{"formula": "Bi4Sb2S2Te7", "case": "two-dimensional structure", "xc": "r2SCAN+D3(BJ)-ATM", "remark": "doubtful", "ionization potential (IP) [eV]": 5.57}
{"formula": "monoclinic ordered InSe0.75S0.25", "sg": "Pm", "case": "two-dimensional structure, thickness 1 layer", "xc": "r2SCAN+rVV10", "remark": "doubtful", "ionization potential (IP) [eV]": 6.33}
{"formula": "monoclinic La2LiSbO6", "sg": "P2_1/c", "case": "(010) slab, slab thickness = 11.5 Å", "xc": "HSEsol+SOC", "ionization potential (IP) [eV]": 6.70}
{"formula": "Be2Zn3SSe4", "sg": "I-4m2", "case": "(100) surface, 5.7 Å film", "xc": "HSE06", "ionization potential (IP) [eV]": 6.13}
{"formula": "monoclinic SnMgGe2O6", "sg": "C2/c", "case": "(001) slab, slab thickness = 10.7 Å", "xc": "HISS", "ionization potential (IP) [eV]": 7.00}
{"formula": "trigonal InSiO3", "sg": "P-31m", "case": "(11-20) slab, slab thickness = 4.8 Å", "xc": "LDA", "ionization potential (IP) [eV]": 7.28}
{"formula": "tetragonal Ga2InTe4", "sg": "I-42m", "case": "(101) slab, slab thickness = 10.9 Å", "xc": "r2SCAN+SOC", "ionization potential (IP) [eV]": 4.94}
{"formula": "Ga2RaBr6", "case": "two-dimensional structure", "xc": "HSE06", "ionization potential (IP) [eV]": 7.45}
{"formula": "orthorhombic RbPS3", "sg": "Immm", "case": "(110) slab, slab thickness = 16.1 Å", "xc": "TASK", "ionization potential (IP) [eV]": 5.47}
{"formula": "rhombohedral ordered Cd0.6Zn0.4S0.2Se0.8", "sg": "R3m", "case": "(11-20) slab, slab thickness = 8.3 Å", "xc": "r²SCAN", "ionization potential (IP) [eV]": 6.04}
{"formula": "orthorhombic silver indium sulfide", "sg": "Pmn2_1", "case": "(100) slab, slab thickness = 8.2 Å", "xc": "BEEF-vdW", "ionization potential (IP) [eV]": 6.08}
{"formula": "rhombohedral NbLa2MgO6", "sg": "R-3", "case": "(11-20) slab, slab thickness = 5.7 Å", "xc": "r²SCAN", "ionization potential (IP) [eV]": 3.13}
{"formula": "monoclinic Ga3NPSb", "sg": "Cm", "case": "(010) slab, slab thickness = 7.5 Å", "xc": "GAM", "ionization potential (IP) [eV]": 5.00}
{"formula": "tetragonal ordered In0.25Ga0.25Al0.5P", "sg": "I-42m", "case": "(100) slab, slab thickness = 11.1 Å", "xc": "HSE06", "ionization potential (IP) [eV]": 5.79}
{"formula": "monoclinic ordered AgBS0.5Se1.5", "sg": "C2", "case": "(100) slab, slab thickness = 9.0 Å", "xc": "vdW-DF-cx", "ionization potential (IP) [eV]": 5.55}
{"formula": "TlCdInBr6", "case": "(11-20) film, about 10 Å thick, with Cl for the outermost Br", "xc": "HISS+SOC", "ionization potential (IP) [eV]": 8.10}
{"formula": "orthorhombic TaSr2RbO5", "sg": "Immm", "case": "(100) slab, slab thickness = 8.0 Å", "xc": "r2SCAN+rVV10", "ionization potential (IP) [eV]": 3.74}
{"formula": "CaTaNO2", "sg": "I4/mcm", "case": "(100) surface, 8.1 Å film", "xc": "SOGGA", "ionization potential (IP) [eV]": 4.87}
{"formula": "orthorhombic BaHOBr", "sg": "Pnma", "case": "(010) slab, slab thickness = 10.8 Å", "xc": "HSEsol+SOC", "ionization potential (IP) [eV]": 6.44}
{"formula": "ScO2", "sg": "C2/m", "case": "(010) surface, 10.1 Å film", "xc": "PBEsol", "ionization potential (IP) [eV]": 4.66}
{"formula": "tetragonal TiGeO4", "sg": "I-4m2", "case": "(100) slab, slab thickness = 7.4 Å", "xc": "PBEsol", "ionization potential (IP) [eV]": 7.37}
{"formula": "MgZnS2", "sg": "P3m1", "case": "(11-20) surface, 9.7 Å film", "xc": "PBEsol", "ionization potential (IP) [eV]": 6.21}
{"formula": "cubic ThCs2Cl6", "sg": "Fm-3m", "case": "(111) slab, slab thickness = 6.2 Å", "xc": "HSE06", "ionization potential (IP) [eV]": 8.03}
{"formula": "monoclinic lithium fluorosulfonate", "sg": "C2/m", "case": "two-dimensional structure, 2-layer stack", "xc": "HSE06", "ionization potential (IP) [eV]": 9.43}
{"formula": "monoclinic ordered BeHg0.5Zn0.5Se2", "sg": "Cm", "case": "(010) slab, slab thickness = 9.7 Å", "xc": "PBEsol+D3(BJ)", "ionization potential (IP) [eV]": 5.61}
{"formula": "orthorhombic SnCu2SSe2", "sg": "Cmc2_1", "case": "(110) slab, slab thickness = 5.9 Å", "xc": "HSE06", "ionization potential (IP) [eV]": 5.70}
{"formula": "tetragonal AuCs5Br4", "sg": "I4/mmm", "case": "(100) slab, slab thickness = 10.2 Å", "xc": "HSE06", "ionization potential (IP) [eV]": 4.60}
{"formula": "Rb4SSe", "sg": "R-3m", "case": "(11-20) surface, 11.0 Å film", "xc": "PBEsol+D3(BJ)", "ionization potential (IP) [eV]": 3.32}
{"formula": "triclinic CoLaN3", "sg": "P-1", "case": "(100) slab, slab thickness = 16.2 Å", "xc": "mTASK", "ionization potential (IP) [eV]": 2.10}
{"formula": "orthorhombic Sc2YLaO6", "sg": "Pmn2_1", "case": "(110) slab, slab thickness = 9.3 Å", "xc": "r²SCAN", "ionization potential (IP) [eV]": 4.97}
{"formula": "monoclinic lead metastannate", "sg": "C2/m", "case": "(100) slab, slab thickness = 6.3 Å", "xc": "PBEsol", "ionization potential (IP) [eV]": 6.78}
{"formula": "hexagonal AlGaBa", "sg": "P-6m2", "case": "(11-20) slab, slab thickness = 4.4 Å", "xc": "SCAN+rVV10", "ionization potential (IP) [eV]": 2.88}